{"compound": "Lu₂ZrO₅", "space_group": "#15", "method": "DFT-r2SCAN", "shear modulus [GPa]": 67, "Young's modulus [GPa]": 178}